First-principles data

* BaSrPBr(11-20) slab (R3m), 9.0 Å thick film: DFT-HSE06 ionization potential 3.57 eV
* RuRh (P-3m1): PBEsol+DMFT largest lasting moment of a d shell in the paramagnet 0.122 μB, largest instantaneous moment of a d shell 1.603 μB, mass enhancement of the quasiparticles 1.201
* RbAgF2 (R-3m): HISS theoretical widest gap near the Fermi level 4.940 eV, theoretical gap between filled and empty levels 4.940 eV
* CrSbS3 (chromium antimony trisulfide) (Pnma), (001) face, 12.5 Å thick film: DFT-r2SCAN ionization potential 5.41 eV
* BaSrIr2Rh4In8 (P2/m): PET-OMat-S (machine-learned potential) transverse speed of sound in a polycrystal 1.941 km/s, elastic Debye temperature 228.0 K
* VSn3SSe7 (Pm), sheet, 2 layers: DFT (LDA) net moment 0.07 μB per atom
* InGa3AsSb3 (Pmm2), neutral Sb vacancy (site 2 of 3), 32-atom cell, from the pure elements: DFT (LDA) (remark: doubtful: it includes the strain energy of another functional's geometry) defect formation energy 2.29 eV
* double perovskite La2ZnPtO6(010) slab, 11.4 Å thick film: MACE-MPA-0+D3(BJ) (machine-learned potential) surface energy 1.48 J/m²
* Pd4Au3Al (I4/mmm), (100) surface, 6.1 Å film: DFT-r2SCAN density of states within about 0.2 eV of the Fermi level 0.446 states/eV per atom
* IrAl3 (Pnma), (110) surface, 7.8 Å film: DFT-HSE06 (remark: doubtful: it includes the strain energy of another functional's geometry) surface energy 1.58 J/m²
* Sc3TiN4 (Cmmm), O_{N} (next to 5 Sc and 1 Ti), site fraction 1/16: OFR2 density of states within about 0.4 eV of the Fermi level 0.218 states/eV per atom
* Zr2MoGe2 (P4/mbm), (100) surface, 13.6 Å film: DFT-r2SCAN work function 3.94 eV
* InAl3P2Sb2(11-20) slab (P3m1), 6.3 Å thick film: HISS+SOC (remark: doubtful: it includes the strain energy of another functional's geometry) surface energy 0.68 J/m²
* PuAs (plutonium arsenide) (Fm-3m): DFT-PBEsol energy of formation -1.12 eV per atom
* CaI2 (calcium iodide), two-dimensional crystal: TM electron affinity 2.74 eV
* V2FePt3, thin film exposing the (010) face, thickness ≈ 11 Å, indexed as {110} in the underlying tetragonal cell: DFT-PBEsol (remark: not the ground state; doubtful: a reported test of magnetic order or of stability may not show what is said of it) net moment 0.10 μB per atom
* VSnSe4 (C2/m), two-dimensional crystal, 1-layer-thick film: DFT-r2SCAN density of states within about 0.2 eV of the Fermi level 0.330 states/eV per atom, spin polarisation near the Fermi level 68.63 %, largest spin moment on one atom 1.365 μB
* CaLa2Ni4Ga2(010) slab (C2/m), 6.2 Å thick film: DFT-PBEsol work function 3.16 eV
* Y2SnC (R-3m), H_{i}[0], 28-atom supercell: SCAN+rVV10 density of states within about 0.4 eV of the Fermi level 0.289 states/eV per atom
* Y3Sc2InN6(010) slab (Cmmm), 21.3 Å thick film: vdW-DF-cx ionization potential 3.55 eV
* BeZnS2 (I-42d), (110) surface, 7.2 Å film: MS0 electron affinity 2.71 eV
* Ag4CuAl3(110) slab (P2/m), 12.3 Å thick film: DFT-HSE06 theoretical band gap 0.00 eV
* Ag9Cu (P4/m): DFT-PBEsol (remark: without LO-TO splitting) top optical phonon 182 cm⁻¹
* Y3NiIn3Sn2 (P-62m): DFT-HSE06 (remark: doubtful: it includes the strain energy of another functional's geometry) energy of formation -0.67 eV per atom